First-principles data

HSE06 defect energies in mass action run on WS2:Nb (N_Nb = 10^18 cm⁻³, T_growth = 900 °C, anion share = 0.65) (remark: an upper limit) finished: common logarithm of the compensating charge per cubic centimetre = 12
VASP (PBEsol) run on MoSe2:Nb (N_Nb = 10^19.78 cm⁻³, T_growth = 1100 °C, anion share = 0.7) (remark: an upper limit) finished: common logarithm of the compensating charge per cubic centimetre = 12
HSE06 defect energies in mass-action equilibrium run on Cu2O:Na (N_Na = 10^18 cm⁻³, T_growth = 880 °C, anion share = 0.4) finished: common logarithm of the compensating charge per cubic centimetre = 13.93
VASP (PBEsol) run on ZnTe, doped with 10^17.5 cm⁻³ Cu, grown at 320 °C with anion share 0.3 (remark: an upper limit) finished: common logarithm of the compensating charge per cubic centimetre = 12
Our DFT code (r2SCAN) run on aluminum-doped GeO2 with a dopant concentration of 10^15 cm⁻³, annealed at 1100 °C after growth at 1300 °C, an anion share of 1 and a hydrogen partial pressure of 10^0 bar (remark: hydrogen from H2 or its compound with the anion, whichever gives it the lower chemical potential; an upper limit) finished: common logarithm of the compensating charge per cubic centimetre = 12
HSE06 defect energies in mass action run on WSe2:Ta (N_Ta = 10^19.9 cm⁻³, T_growth = 500 °C, anion share = 0.6) (remark: an upper limit) finished: common logarithm of the compensating charge per cubic centimetre = 12
HSE (33% exact exchange) defect energies in mass action run on CuI:Na (N_Na = 10^16.5 cm⁻³, T_growth = 190 °C, anion share = 0.75) (remark: an upper limit) finished: common logarithm of the compensating charge per cubic centimetre = 12
Our DFT code (r2SCAN) run on BAs grown in a hydrogen ambient (10^0 bar, 900 °C, anion share 1) with Be at a doping level of 10^19.34 cm⁻³ (remark: an upper limit) finished: common logarithm of the compensating charge per cubic centimetre = 12
VASP (PBEsol) run on GaP, doped with 10^17.45 cm⁻³ Zn, grown at 550 °C with anion share 0.8 and 10^−1 bar of hydrogen, annealed at 550 °C (remark: an upper limit) finished: common logarithm of the compensating charge per cubic centimetre = 12
VASP (PBEsol with hybrid band edges) run on sodium-doped SnS with a dopant concentration of 10^18.15 cm⁻³, annealed at 275 °C after growth at 325 °C, an anion share of 1 and a hydrogen partial pressure of 10^−2.5 bar (remark: hydrogen from H2 or its compound with the anion, whichever gives it the lower chemical potential; an upper limit) finished: common logarithm of the compensating charge per cubic centimetre = 12
Our DFT code (r2SCAN) run on aluminum-doped 4H-SiC with a doping concentration of 10^17.9 cm⁻³, annealed at 1250 °C after growth at 1400 °C, an anion share of 1 and a hydrogen pressure of 10^−3 bar (remark: hydrogen from H2 or its compound with the anion, whichever gives it the lower chemical potential; an upper limit) finished: common logarithm of the compensating charge per cubic centimetre = 12
HSE (25% exact exchange in Si, 33% in Ge) defect energies with mass action run on germanium containing 10^19.7 gallium atoms per cm³ and grown at 900 °C (remark: an upper limit) finished: common logarithm of the compensating charge per cubic centimetre = 12
HSE (33% exact exchange) defect energies with PBEsol corrections in mass action run on GaAs, doped with 10^16.6 cm⁻³ Zn, grown at 600 °C with anion share 0.5 and 10^−1 bar of hydrogen, annealed at 450 °C (remark: an upper limit) finished: common logarithm of the compensating charge per cubic centimetre = 12
HSE (33% exact exchange) defect energies in mass action run on zinc-doped AlSb with a dopant concentration of 10^17.6 cm⁻³, annealed at 400 °C after growth at 400 °C, an anion share of 0.27 and a hydrogen partial pressure of 10^−1 bar (remark: an upper limit) finished: common logarithm of the compensating charge per cubic centimetre = 12
VASP (PBEsol) run on GaAs with 40% GaSb, doped with 10^19.18 cm⁻³ Zn, grown at 550 °C with anion share 0.5 and 10^−1 bar of hydrogen, annealed at 450 °C (remark: an upper limit) finished: common logarithm of the compensating charge per cubic centimetre = 12
VASP (PBEsol) run on Ge with 5% Si, doped with 10^19.9 cm⁻³ Ga, grown at 700 °C (remark: an upper limit) finished: common logarithm of the compensating charge per cubic centimetre = 12
VASP (PBEsol with hybrid band edges) run on Si with 40% Ge, doped with 10^20 cm⁻³ B, grown at 475 °C (remark: an upper limit) finished: common logarithm of the compensating charge per cubic centimetre = 12
HSE (33% exact exchange) defect energies in mass action run on CuBr, doped with 10^16.5 cm⁻³ Na, grown at 120 °C with anion share 1 (remark: an upper limit) finished: common logarithm of the compensating charge per cubic centimetre = 12
VASP (PBEsol) run on GaAs:Be (N_Be = 10^18.85 cm⁻³, T_growth = 480 °C, anion share = 0.45) (remark: an upper limit) finished: common logarithm of the compensating charge per cubic centimetre = 12
Our DFT code (r2SCAN) run on GaSb:Be (43% GaAs, [Be] = 10^19.18 cm⁻³, growth temperature 400 °C, anion share 0.65) (remark: an upper limit) finished: common logarithm of the compensating charge per cubic centimetre = 12
HSE (33% exact exchange) defect energies with mass action run on CuGaSe2 with Na impurities at 10^16 cm⁻³, obtained under growth conditions of T = 600 °C, anion share 1 and Cu share 1 finished: common logarithm of the compensating charge per cubic centimetre = 15.81
HSE (33% exact exchange) defect energies in mass action run on SnS:Na (30% SnSe, [Na] = 10^18.4 cm⁻³, growth temperature 300 °C, anion share 1) (remark: an upper limit) finished: common logarithm of the compensating charge per cubic centimetre = 12
VASP (PBEsol) run on CuGaO2, doped with 10^17 cm⁻³ Mg, grown at 630 °C with anion share 0 and copper share 1 (remark: an upper limit) finished: common logarithm of the compensating charge per cubic centimetre = 12
Our DFT code (r2SCAN) run on ZnTe:P (N_P = 10^17.9 cm⁻³, T_growth = 650 °C, anion share = 0.45) (remark: an upper limit) finished: common logarithm of the compensating charge per cubic centimetre = 12